First-principles data

| Crystal | Symmetry | System | Method | Computed bandgap energy [eV] |
|---|---|---|---|---|
| Mg4TaAg5 | P4/mmm | - | r2SCAN+SOC | 0.00 |
| CaMn2O3 | Cmmm | - | DFT-HSE06 | 0.00 |
| VNi5 | Cmmm | +3% uniaxial strain along [001] | MGGAC | 0.00 |
| SrZrN2 | R-3m | - | GW (G0W0 from HSE06) | 1.09 |